## ordered In0.75Ga0.25N in Cm
HSE06 results
remark: or more
min[E_CB2(k) − E_CB1(k)] for k near the CBM (HSE06): 3 eV